Task: estimate the LAK on r2SCAN geometries result for an O atom (bonded to 3 In and 1 Zn; 3.09 Å from the defect) at an O vacancy (charge 0; the missing O was bonded to 3 In and 1 Zn; nearest metals Zn at 1.7 Å, In at 2.0 Å, In at 2.2 Å, In at 2.8 Å and Zn at 3.0 Å) in a-In–Ga–Zn–O with cation ratio In:Ga:Zn = 5:1:3 (remark: such values missed their lab check; a learned potential made the glass; it may ionize in a larger cell).
Answer: electric quadrupole coupling constant C_Q of the O-17 nucleus 2.17 MHz

Task: estimate the HSE06 on r2SCAN geometries result for an O atom (bonded to 2 In and 2 Zn; 2.78 Å from the defect) at an O vacancy with one H 4.0 Å away (charge -1; as H on metal; the missing O was bonded to 2 In and 2 Zn; the metals nearest to the vacant site are In at 1.3 Å, In at 1.7 Å, In at 2.8 Å, Zn at 3.8 Å and Ga at 3.8 Å) in a-In–Ga–Zn–O with cation ratio In:Ga:Zn = 3:1:2 (remark: such values missed their lab check; a learned potential made the glass; metals trap two of the electrons, and in HSE06 such forms are almost never as stable as charge +1).
Answer: electric quadrupole coupling constant C_Q of the O-17 nucleus 0.79 MHz

Task: estimate the r²SCAN result for an O atom (bonded to 1 In and 2 Ga; 2.49 Å from the defect) at an O vacancy holding one H (charge -1; as H on metal; the missing O was bonded to 1 In and 2 Ga; nearest metals Ga at 1.4 Å, Ga at 1.6 Å, In at 2.4 Å, Ga at 2.8 Å and Ga at 3.4 Å) in amorphous In-Ga oxide (In:Ga = 1:5) (remark: such values missed their lab check; a learned potential made the glass; metals trap two of the electrons, and in HSE06 such forms are almost never as stable as charge +1).
Answer: electric quadrupole coupling constant C_Q of the O-17 nucleus -5.16 MHz and asymmetry η_Q of the quadrupole coupling tensor 0.62

Q: What does LAK on r2SCAN geometries give for an O atom (bonded to 3 In; to 3 In and 1 Ga without the defect; 3.34 Å from the defect) at interstitial H (charge +1; as a hydroxyl; nearest metals Ga at 2.3 Å, In at 2.4 Å, Ga at 2.6 Å, In at 3.0 Å and In at 3.4 Å) in a-InGaO (In:Ga = 2:1) (remark: such values missed their lab check; a learned potential made the glass)?
A: The electric quadrupole coupling constant C_Q of the O-17 nucleus is 3.86 MHz.

Task: estimate the r²SCAN result for an O atom (bonded to 2 In and 2 Zn; 3.75 Å from the defect) at an O vacancy holding one H (charge +1; as H on metal; the missing O was bonded to 2 In, 1 Ga and 1 Zn; nearest metals Ga at 1.8 Å, Zn at 2.1 Å, In at 2.2 Å, In at 2.5 Å and In at 3.4 Å) in amorphous In-Ga-Zn oxide (In:Ga:Zn = 3:2:1) (remark: such values missed their lab check; a learned potential made the glass).
Answer: electric quadrupole coupling constant C_Q of the O-17 nucleus -1.71 MHz and asymmetry η_Q of the quadrupole coupling tensor 0.46

Q: What does LAK on r2SCAN geometries give for an O atom (bonded to 3 Ga; 3.21 Å from the defect) at an O vacancy with one H 3.0 Å away (charge -1; as H on metal; the missing O was bonded to 3 Ga; the metals nearest to the vacant site are Ga at 1.0 Å, Ga at 1.8 Å, Ga at 2.5 Å, Ga at 3.0 Å and Ga at 3.2 Å) in amorphous form of Ga2O3 (remark: such values missed their lab check; a learned potential made the glass; metals trap two of the electrons; includes a lasting rearrangement of the glass)?
A: The electric quadrupole coupling constant C_Q of the O-17 nucleus is 6.54 MHz.

Q: What does LAK on r2SCAN geometries give for an O atom (bonded to 1 In and 3 Zn; 2.70 Å from the defect) at an O vacancy (charge 0; the missing O was bonded to 1 In and 2 Zn; nearest metals Zn at 1.7 Å, In at 1.8 Å, Zn at 2.4 Å, In at 3.5 Å and In at 3.5 Å) in a-InZnO (In:Zn = 2:1) (remark: such values missed their lab check; a learned potential made the glass; includes a lasting rearrangement of the glass; the sign means little, as η is near 1)?
A: The electric quadrupole coupling constant C_Q of the O-17 nucleus is 3.84 MHz.

Q: What does LAK on r2SCAN geometries give for an O atom (bonded to 4 In; 3.26 Å from the defect) at interstitial H (charge -1; as H on metal; nearest metals In at 1.8 Å, In at 2.1 Å, In at 3.1 Å, Ga at 3.3 Å and Ga at 3.3 Å) in amorphous In-Ga oxide (In:Ga = 1:1) (remark: such values missed their lab check; a learned potential made the glass; usually not the lowest form at this charge; includes a lasting rearrangement of the glass)?
A: The electric quadrupole coupling constant C_Q of the O-17 nucleus is 1.95 MHz.